Crystal; Space group; System; Functional; Remark; Result
anatase TiO2 (101) (bulk I41/amd, free-standing slab, 4 cation layers); -; 2×1 cell, with 1 NH3 taken up on each face per 39 Å² cell; r2SCAN on r2SCAN+rVV10 geometries; "not checked against measurements; sensitive to the arrangement of H"; abs(E_vac(top face) − E_vac(bottom face)) 0.03 eV
gas-phase reaction W(C6H6)2 → W(C6H6) + C6H6; -; -; CCSD(T)//PBE0-D3(BJ); "not checked against measurements; a ground state's spin is unsure"; ΔHr(T = 298 K) 402.1 kJ mol⁻¹
amorphous HfO2 surface at a coverage of 6.7 OH per nm²; -; "O atom (bonded to C, and to Hf of the surface; accepting an H bond from O) of intact adsorbed hexafluoroacetylacetone (enol), coverage 0.84 per nm²"; PBEsol ΔSCF on r2SCAN+rVV10 geometries; "not checked against measurements; one small patch, and a learned potential made the glass; at best metastable, as a reacted form is lower; a bond of the surface opens"; core-level O 1s binding-energy shift (relative to O bonded to C in gaseous Hhfac) -2.29 eV
Ti; P63/mmc; interstitial C at the I2 stacking fault on (0001); DFT-r2SCAN; "not checked against measurements; may be too low, as whole planes slid"; segregation energy at the lowest-energy site in the fault (negative = bound) -0.194 eV
the reaction AlH3Cl* → AlH2Cl* + H* on W(110); -; -; optB88-vdW//rev-vdW-DF2; the same calculation in rev-vdW-DF2 missed its lab check; forward activation barrier from the adsorbed reactant 0.06 eV
amorphous In-Ga-Zn oxide (In:Ga:Zn = 1:4:1); -; "O atom (bonded to 2 Ga and 2 Zn; 3.01 Å from the defect) at an O vacancy (charge 0; the missing O was bonded to 3 Ga; nearest metals Ga at 1.5 Å, Ga at 1.7 Å, Ga at 2.3 Å, Ga at 3.1 Å and Zn at 3.1 Å)"; DFT-r2SCAN; "not checked against measurements; a learned potential made the glass; with the core hole its sign may differ"; "O 1s binding energy shift without final-state effects, relative to the O average in the defect-free film 0.41 eV; initial-state contribution to the O 1s binding energy shift, referenced to the same atom with no defect present -0.13 eV"
one Ti atom on free-standing pristine monolayer 1H-MoS2, at 2% biaxial tension; -; where it lands, in a periodic sheet of 81 atoms; HSE06+rVV10 on r2SCAN+rVV10 geometries; -; "ε_HOMO relative to E_vac on the atom's side -4.37 eV; LUMO energy referenced to vacuum at the atom-bearing face -4.03 eV"
first transition state in the aqueous cleavage of the Si-C bond of Si(OH)2F-CH2SiH3 (a cluster model of SiC or SiCO) by F⁻; -; "3 further explicit waters, etchant at 1 mol/L, associative path; at this point: Si-F forms"; B3LYP-D4/C-PCM; -; "internuclear distance of the scissile Si–C bond to the leaving group 1.855 Å; unsigned wavenumber of the imaginary mode 154 1/cm; r(Si–F, forming) 2.333 Å; angle of the bond being formed to the leaving-group bond 84 degrees"
HNMe2 adsorbed on Si(100)-(2×1), with one Cl on each dimer atom; -; coverage 0.85 per nm², intact; RPA+rSE@PBEsol//r2SCAN+rVV10; not checked against measurements; E_slab+ads − E_slab − E_ads,free -0.29 eV
Rh on W's site in free-standing monolayer 2H-WSe2; -; -; r2SCAN+rVV10; -; q at EF = E_VBM + Eg/2 0.00 e
aqueous [Bi(C2O4)(H2O)6]⁺; -; "square antiprismatic, singlet, ligand bound by 2 carboxyl O; ligand, in any protonation state: oxalate"; ωB97M-V/SMD//B3LYP-D4 with no outer waters; -; "HOMO energy level (E_HOMO) -9.997 eV; orbital energy of the possibly diffuse LUMO 0.475 eV; solvation free energy (continuum model) -561.3 kJ mol⁻¹; dipole moment μ about the centre of mass 29.32 D"
Mg in place of Al paired with Hf in place of Al at the 180° domain wall on (11-20) in wurtzite AlN; -; the armchair inversion boundary, charge 0, defect at (0.333, 0.667, 0) and (-0.333, 0.333, -0.5) of the non-polar parent's cell, one defect per 107 Å² of wall, wall moving held flat; PBEsol on r2SCAN+rVV10 geometries; not checked against measurements; "maximum cumulative energy rise as the domain wall passes the defect, easier direction 1.921 eV; overall barrier to wall passage through the defect, higher-barrier direction 1.979 eV; DW migration barrier, defect-free, same wall area 1.873 eV"
amorphous InGaZnO4 surface at a coverage of 6.9 OH per nm²; -; N atom (bonded to 2 C, and to Zn of the surface) of intact adsorbed pyridine, coverage 0.86 per nm²; PBEsol ΔSCF on r2SCAN+rVV10 geometries; "not checked against measurements; one small patch, and a learned potential made the glass; the surface is metastable, as it has a lower form; a bond of the surface opens"; core-level N 1s binding-energy shift (relative to N bonded to 2 C in gaseous pyridine) -0.01 eV
4H-SiC; P63mc; Mn on Si's site, 4H polytype, charge -1, spin 2, on the quasi-cubic site of Si, about Cs symmetry, nucleus: Mn with 4 C at 2.01 to 2.04 Å, part of the defect and with the most spin; r2SCAN on HSE06 geometries; "transition-metal guests' couplings missed their lab check; the orbital term is left out, and may be large"; "isotropic hyperfine constant a of ⁵⁵Mn -39.7 MHz; ⁵⁵Mn anisotropic hyperfine coupling b (A∥ = a + 2b) -19.1 MHz"
the gas-phase reaction NbEt5 → NbHEt4 + C2H4; -; -; ωB97M(2)//ωB97M-V; "not checked against measurements; the saddle lies below the separated products"; enthalpy of activation, ΔH‡, at T = 298 K for one step 100.1 kJ mol⁻¹
amorphous multicomponent oxide with In, Ga and Zn cations in a mole ratio of 4:2:3; -; "Ga atom (bonded to 4 O; 3.66 Å from the defect) at an O vacancy holding two H (charge 0; as two H on metals; the missing O was bonded to 3 In; nearest metals In at 1.9 Å, In at 2.2 Å, In at 2.3 Å, Zn at 2.9 Å and Zn at 3.2 Å)"; DFT-r2SCAN; "not checked against measurements; a learned potential made the glass; with the core hole its sign may differ"; "Ga 1s binding energy shift without final-state effects, relative to the Ga average in the defect-free film -0.30 eV; initial-state contribution to the Ga 1s binding energy shift, referenced to the same atom with no defect present -0.04 eV"